Computed values

According to r2SCAN, Ag₅Cd₂O₆ in P-31m has a largest local moment of 0.28 μB, a μ_0M_s of 0.17 T, an unsigned degree of spin polarisation at EF of 38 % and a magnetic energy difference ΔE = E_other − EFM (lowest-energy other order) of 6 meV per magnetic atom.

At the r2SCAN level, Eu₂IrPtSn₄ in Amm2 shows a largest local moment of 6.81 μB, a μ_0M_s of 0.00 T, an unsigned degree of spin polarisation at EF of 0.0 % and a magnetic energy difference ΔE = E_other − EFM (lowest-energy other order) of -3 meV per magnetic atom.

According to r2SCAN+U, MnFeF₈ in C2/m has a largest local moment of 3.19 μB, a μ_0M_s of 0.00 T and a magnetic energy difference ΔE = E_other − EFM (lowest-energy other order) of -2 meV per magnetic atom.

According to r2SCAN+U, Mn₂SnO₆ in C2/m has a largest local moment of 2.69 μB, a μ_0M_s of 0.71 T and a magnetic energy difference ΔE = E_other − EFM (lowest-energy other order) of -0.1 meV per magnetic atom.

At the r2SCAN+rVV10 level, TaBr₂F₂ in P2₁/c shows a largest local moment of 0.31 μB, a μ_0M_s of 0.00 T and a magnetic energy difference ΔE = E_other − EFM (lowest-energy other order) of -0.9 meV per magnetic atom.

According to r2SCAN, K4MnO3I2 in P21/m has a largest local moment of 2.41 μB, a μ_0M_s of 0.00 T and a magnetic energy difference ΔE = E_other − EFM (lowest-energy other order) of -158 meV per magnetic atom.

According to r2SCAN, KCuAsO₄ in I-4 has a largest local moment of 0.68 μB, a μ_0M_s of 0.11 T and a magnetic energy difference ΔE = E_other − EFM (lowest-energy other order) of 3 meV per magnetic atom.

According to r2SCAN, ZrNi₅ in P6/mmm has a largest local moment of 0.43 μB, a μ_0M_s of 0.24 T, an unsigned degree of spin polarisation at EF of 49 % and a magnetic energy difference ΔE = E_other − EFM (lowest-energy other order) of 16.6 meV per magnetic atom.

According to r2SCAN, Yb₂CCl₂ in P-3m1 has a largest local moment of 0.64 μB, a μ_0M_s of 0.00 T and an unsigned degree of spin polarisation at EF of 0.0 %.

At the r2SCAN+U+rVV10 level, LiTi₂Cl₆ in C2 shows a largest local moment of 1.41 μB, a μ_0M_s of 0.00 T and a magnetic energy difference ΔE = E_other − EFM (lowest-energy other order) of -2.9 meV per magnetic atom.

According to PBE, NaLiCoF₄ in Cmcm has a largest local moment of 2.51 μB, a μ_0M_s of 0.00 T and a magnetic energy difference ΔE = E_other − EFM (lowest-energy other order) of -1 meV per magnetic atom.

According to r2SCAN, RaMn₂ThO₆ in Pmc2₁ has a largest local moment of 3.39 μB, a μ_0M_s of 0.74 T, an unsigned degree of spin polarisation at EF of 100 % and a magnetic energy difference ΔE = E_other − EFM (lowest-energy other order) of 21 meV per magnetic atom.